r2SCAN+rVV10 run on Mg3CdTe4 (P-43m), interstitial Ti, an ordered alloy (remark: the spin is unsure; a lower state may be missing) finished: local moment on the Ti atom (charge +1, in its PAW sphere) = 2.04 μB, local moment on the Ti atom (charge 0, in its PAW sphere) = 1.53 μB